{"compound": "Mg2N3Sb", "space_group": "No. 12", "method": "DD-r2SCANH with spin-orbit coupling", "calculated E_gap [eV]": 3.99}
{"compound": "Au2Ti4N3", "space_group": "R-3m", "system": "no spin", "method": "r²SCAN", "calculated E_gap [eV]": 0.00}
{"compound": "O3TaTl", "space_group": "No. 227", "method": "r2SCAN+rVV10", "calculated E_gap [eV]": 0.49}
{"compound": "Na2O9Si4", "space_group": "No. 14", "method": "HSE06", "calculated E_gap [eV]": 6.69}
{"compound": "InNaS2", "space_group": "No. 166", "experiment": "band gap = 2.3 eV", "method": "HSE06+D3", "calculated E_gap [eV]": 2.88}
{"compound": "BiGaS3", "space_group": "No. 40", "method": "HSE06", "calculated E_gap [eV]": 2.41}
{"compound": "As5Mg2Sn2Tl", "space_group": "No. 20", "method": "r2SCAN+rVV10", "calculated E_gap [eV]": 0.69}
{"compound": "FHOZn", "space_group": "No. 62", "experiment": "FHOZn (Pna21): optical gap = 3.25 eV (298 K, indirect transition assumed, UV-Vis Tauc plot)", "method": "HSE06", "calculated E_gap [eV]": 5.13}
{"compound": "O12Sc5W2", "space_group": "No. 12", "method": "PBE0", "calculated E_gap [eV]": 2.22}
{"compound": "Li3In3SiTe4Se4", "space_group": "P-4", "method": "HSE06", "calculated E_gap [eV]": 2.78}